r2SCAN gives Ag2FeSc8 (space group C2/m, no. 12) a magnetic moment per atom of 0.00 μB/atom.
r2SCAN+rVV10 predicts that Sn2BiTe4 (space group Fdd2, no. 43) has a number of 6s electrons per bismuth atom in filled states of 2.0, a DOS-weighted average of E − EF over occupied Bi 6s states of -11.01 eV, a number of 6p electrons per bismuth atom in filled states of 2.6, a number of 5s electrons per tin atom in filled states of 1.8, a DOS-weighted average of E − EF over occupied Sn 5s states of -6.35 eV and a number of 5p electrons per tin atom in filled states of 2.0.
r2SCAN shifted to the HSE06 gap gives Gd4Si3S12 (space group R3c) an ordinary refractive index at 589 nm of 2.60 and an index of refraction along c at a wavelength of 589 nm of 2.61.
r2SCAN predicts that Zn2Cu2Ca3P4 (space group P-3m1, no. 164) has a bulk modulus K of 78 GPa.
HSE06 gives Cd2GeSiP4 (space group I-4, no. 82) a theoretical smallest direct gap of 2.08 eV and a theoretical band-gap energy (incl. SOC) of 2.07 eV.
r2SCAN gives Ga2PdZr (space group Cmcm, no. 63) a bare Drude plasma energy of 4.04 eV, a minimum Drude plasma frequency over polarization directions of 3.30 eV, an energy of the lowest-lying plasmon of 14.55 eV, a percentage of solar radiation absorbed by an opaque slab of 46 %, a luminous transmittance of a 10 nm thick film of 22 % and a hyperbolic bandwidth of 0.00 eV.
r2SCAN predicts that Mo2UNa2O10 (space group P2_12_12_1, no. 19) has a minimum molybdenum–oxygen bond distance d_min of 1.73 Å, a minimum uranium–oxygen bond distance d_min of 1.80 Å and a minimum sodium–oxygen bond distance d_min of 2.31 Å.
r2SCAN predicts that Na3Sm2YS6 (space group C2/m) has a conduction-band effective mass along a of 0.50 m_0, an electron effective mass along b of 0.50 m_0 and an effective electron mass along c* of 0.71 m_0.
r2SCAN predicts that BaSbP2O8 (space group P-3, no. 147) has a mean atomic volume of 14.1 Å³ per atom.
r2SCAN+rVV10 gives C28H38Cl2Cu2N2P2PtS2 (space group P-1, no. 2) a rate of change of the band gap with pressure of -32.8 meV/GPa, a theoretical V(dE_g/dV) of 0.34 eV, a theoretical volume deformation potential of the minimum direct band gap of 0.42 eV and a K of 10.4 GPa.
r2SCAN predicts that Sr3Ga2GeSi (space group Imm2) has a bare Drude plasma energy of 2.46 eV, a minimum Drude plasma frequency over polarization directions of 0.99 eV, an energy of the lowest-lying plasmon of 0.72 eV, an onset of interband transitions of 0.50 eV, a width of the transparency window above the plasmon of 0.00 eV and a percentage of solar radiation absorbed by an opaque slab of 59 %.
r2SCAN+U+rVV10 predicts that MnAl2I2Br6 (space group C2/m) has an electron effective mass for density of states calculations of 9.4 m_0, an effective conduction band density of states (300 K) of 7.2e+20 cm^-3, a splitting between the lowest CB and the next like-spin CB of 0.07 eV, a hole mass of 6.6 m_0, a valence band DOS mass of 9.1 m_0 and a 300 K effective density of valence-band states NV of 6.9e+20 cm^-3.
r2SCAN+rVV10 predicts that Y8BTe4Se3 (space group R-3m, no. 166) has an ε2 at 3 eV excluding the intraband (Drude) term of 4.0 and an ε2 at 5 eV excluding the intraband (Drude) term of 9.0.
r2SCAN gives Zn5Pd6Zr (space group Cmmm, no. 65) an ε2 at 0.5 eV excluding the intraband (Drude) term of 56, an ε2 at 0.75 eV excluding the intraband (Drude) term of 31, an ε2 at 1 eV excluding the intraband (Drude) term of 24, an ε2 at 1.25 eV excluding the intraband (Drude) term of 25, an ε2 at 1.5 eV excluding the intraband (Drude) term of 25 and an ε2 at 2 eV excluding the intraband (Drude) term of 24.
r2SCAN gives ScAg2 (space group Cmcm) a bare Drude plasma energy of 4.56 eV, a minimum Drude plasma frequency over polarization directions of 3.85 eV, an energy of the lowest-lying plasmon of 10.12 eV, a LSPR quality factor −ε′/ε″ (λ = 633 nm) of 0.38, a percentage of solar radiation absorbed by an opaque slab of 41 % and a luminous transmittance of a 10 nm thick film of 41 %.
r2SCAN gives ZrYBa2O6 (space group Fm-3m, no. 225) a highest-frequency O NQR line of 0.851 MHz.
r2SCAN predicts that Pd3BiSb2 (space group Cmcm) has an average Bader volume per Pd atom of 18.9 Å^3, an average Bader volume per Bi atom of 24.8 Å^3 and an average Bader volume per Sb atom of 23.1 Å^3.
r2SCAN+rVV10 predicts that TiGaCuTe3 (space group P2_1/m, no. 11) has a DOS-weighted average of E − EF over occupied Ti 3d states of -2.47 eV, a number of 5s electrons per tellurium atom in filled states of 1.8, a DOS-weighted average of E − EF over occupied Te 5s states of -11.83 eV, a number of 5p electrons per tellurium atom in filled states of 4.4 and a DOS-weighted average of E − EF over occupied Te 5p states of -3.38 eV.
r2SCAN gives Ga2CuSc2 (space group C2/m, no. 12) a stiffness matrix element C46 of 4.5 GPa.
r2SCAN predicts that W4Nb (space group C2/m, no. 12) has a Bader partial charge averaged over Nb sites of 0.71 e and a Bader partial charge averaged over W sites of -0.18 e.
r2SCAN gives Bi2NpO6 (space group Pnnm) a magnitude of the spin contribution to the neptunium magnetic moment in the presence of SOC of 0.81 μ_B and a total spin magnetic moment with spin-orbit coupling of 0.93 μB per formula unit.
r2SCAN predicts that Sr2RhGa7 (space group P-4m2) has a formation energy from the elements of -0.51 eV atom⁻¹.
r2SCAN gives AgMnBaP (space group P4/nmm, no. 129) a minimum manganese–phosphorus bond distance d_min of 2.44 Å, a NN Ag–Ag separation of 2.83 Å and a minimum barium–phosphorus bond distance d_min of 3.31 Å.
r2SCAN predicts that AuPd8V2 (space group C2/m, no. 12) has a minimum vanadium–palladium bond distance d_min of 2.65 Å and a minimum palladium–gold bond distance d_min of 2.75 Å.
r2SCAN predicts that AlMoV (space group Cmcm, no. 63) has a colour parameter L* of 79, a redness (a*) of 2, a b* value of -1 and a CIELAB chroma C* of 2.
r2SCAN+rVV10 gives NaK3Te2 (space group Ibam, no. 72) a number of 3p electrons per potassium atom in filled states of 6.0, a DOS-weighted average of E − E_VBM over occupied K 3p states of -13.67 eV, a number of 5s electrons per tellurium atom in filled states of 1.8, a DOS-weighted average of E − E_VBM over occupied Te 5s states of -8.96 eV, a number of 5p electrons per tellurium atom in filled states of 5.3 and a DOS-weighted average of E − E_VBM over occupied Te 5p states of -0.51 eV.
r2SCAN+rVV10 gives C24H16Cu4N30 (space group P-1, no. 2) a number of 3d electrons per copper atom in filled states of 9.3, a DOS-weighted average of E − E_VBM over occupied Cu 3d states of -2.66 eV, a number of 2p electrons per carbon atom in filled states of 2.5, a DOS-weighted average of E − E_VBM over occupied C 2p states of -5.97 eV, a number of 2p electrons per nitrogen atom in filled states of 3.2 and a DOS-weighted average of E − E_VBM over occupied N 2p states of -5.23 eV.
r2SCAN predicts that InSnF5 (space group Immm) has an average electron effective mass of 0.66 m_0.
r2SCAN gives Ni3RhPd (space group P-1) a density of states at the Fermi energy of 1.05 per eV per atom.
r2SCAN gives YbGa2Al2 (space group I4/mmm) an ε2 at 3 eV excluding the intraband (Drude) term of 20 and an ε2 at 5 eV excluding the intraband (Drude) term of 5.8.
r2SCAN+rVV10 predicts that C20H18Fe3N4O18 (space group P-1, no. 2) has a K/G of 2.25, a P-wave velocity VP of 5.58 km/s, a transverse sound velocity of 2.95 km/s, an average sound speed v_avg of 3.30 km/s, a Debye temperature (ΘD) of 474 K and a κ_min of 1.5 W m-1 K-1.
r2SCAN gives Pb3Ga3SbSi2O14 (space group P321) an electric field gradient Vzz at Sb of -3.35 ×10²¹ V/m², an EFG asymmetry (Sb) of 0.00, an absolute value of eQV_zz/h at the antimony nucleus of 44.0 MHz, a highest-frequency Sb NQR line of 13.2 MHz, an electric field gradient Vzz at Si of -2.25 ×10²¹ V/m² and an EFG asymmetry (Si) of 0.00.